Calculated properties

r²SCAN+SOC gives BeZnSi2Bi4 (I-4) a volume of 29 Å³ per atom.